{"formula": "oxygen at the Σ5 [001](210) symmetrical tilt grain boundary in fcc iridium", "case": "interstitial, 3.03 solute atoms per nm²", "xc": "LAK + Landauer transport", "remark": "the same calculation in r2SCAN missed its lab check on pure metals' clean boundaries; the solute changed the boundary's structure", "change in specific resistance relative to the clean grain boundary [fΩ m²]": 0.227, "resistance-area product [fΩ m²]": 0.714, "average electron reflection coefficient [%]": 59.0, "ballistic Landauer conductance per unit area [×10¹⁵ S/m²]": 0.8266}
{"formula": "CsCl-type RuAl Σ3 (111)[11̄0] symmetric tilt boundary with Ni replacing Ru", "case": "1.62 solute atoms per nm²", "xc": "PBEsol + Landauer transport", "remark": "the same calculation in r2SCAN missed its lab check on pure metals' clean boundaries; the solute hardly binds there; the solute's site lies off the boundary plane; may not be converged", "change in specific resistance relative to the clean grain boundary [fΩ m²]": -0.19, "resistance-area product [fΩ m²]": 1.31, "average electron reflection coefficient [%]": 64.5, "ballistic Landauer conductance per unit area [×10¹⁵ S/m²]": 0.4937}
{"formula": "tantalum at the Σ5 [001](310) symmetrical tilt grain boundary in fcc copper", "case": "substituting for Cu, 4.95 solute atoms per nm²", "xc": "LAK + Landauer transport", "remark": "the same calculation in r2SCAN missed its lab check on pure metals' clean boundaries; may not be converged", "change in specific resistance relative to the clean grain boundary [fΩ m²]": 0.577, "resistance-area product [fΩ m²]": 0.734, "average electron reflection coefficient [%]": 45.6, "ballistic Landauer conductance per unit area [×10¹⁵ S/m²]": 0.6208}
{"formula": "interstitial C at the asymmetric 52.2° grain boundary (3 -4 0)/(2 -11 10) (Σ75) in CsCl-type NiAl", "case": "site ranked 35 of 108 from the most stable by a learned potential, 0.81 solute atoms per nm²", "xc": "PBEsol + Landauer transport", "remark": "the same calculation in r2SCAN missed its lab check on pure metals' clean boundaries; may depend on the cell's size; may not be converged", "change in specific resistance relative to the clean grain boundary [fΩ m²]": 0.091, "resistance-area product [fΩ m²]": 0.780, "mean electron reflection probability for incidence from the (3 4̄ 0) grain [%]": 44.4, "mean electron reflection probability for incidence from the (2 1̄1 10) grain [%]": 44.8, "ballistic Landauer conductance per unit area [×10¹⁵ S/m²]": 0.5725}
{"formula": "Al solute at the Σ19(116)[11̄0] symmetric tilt GB in bcc Mo", "case": "substituting for Mo, 1.63 solute atoms per nm²", "xc": "PBEsol + Landauer transport", "remark": "the same calculation in r2SCAN missed its lab check on pure metals' clean boundaries; may not be converged", "change in specific resistance relative to the clean grain boundary [fΩ m²]": 0.064, "resistance-area product [fΩ m²]": 0.884, "average electron reflection coefficient [%]": 52.9, "ballistic Landauer conductance per unit area [×10¹⁵ S/m²]": 0.5986}
{"formula": "interstitial O at the asymmetric 53° grain boundary (12 -10 -2 3)/(-4 -6 10 13) in hcp Ru", "case": "site ranked 1 of 161 from the most stable by a learned potential, 0.77 solute atoms per nm²", "xc": "r²SCAN + Landauer transport", "remark": "this method missed its lab check on pure metals' clean boundaries", "change in specific resistance relative to the clean grain boundary [fΩ m²]": 0.038, "resistance-area product [fΩ m²]": 0.825, "average reflection probability of electrons arriving from the (12 -10 -2 3) grain [%]": 53.1, "average reflection probability of electrons arriving from the (-4 -6 10 13) grain [%]": 60.2, "ballistic Landauer conductance per unit area [×10¹⁵ S/m²]": 0.6870}
{"formula": "tin at the Σ5 [001](210) symmetrical tilt grain boundary in fcc rhodium", "case": "substituting for Rh, 1.24 solute atoms per nm²", "xc": "PBEsol + Landauer transport", "remark": "the same calculation in r2SCAN missed its lab check on pure metals' clean boundaries; may not be converged", "change in specific resistance relative to the clean grain boundary [fΩ m²]": 0.061, "resistance-area product [fΩ m²]": 0.379, "average electron reflection coefficient [%]": 47.0, "ballistic Landauer conductance per unit area [×10¹⁵ S/m²]": 1.240}
{"formula": "W replacing Ni at a (110) twin boundary in NiSi (MnP-type)", "case": "2.94 solute atoms per nm²", "xc": "r²SCAN + Landauer transport", "remark": "this method missed its lab check on pure metals' clean boundaries; may not be converged", "change in specific resistance relative to the clean grain boundary [fΩ m²]": 0.71, "resistance-area product [fΩ m²]": 1.88, "average electron reflection coefficient [%]": 53.2, "ballistic Landauer conductance per unit area [×10¹⁵ S/m²]": 0.2831}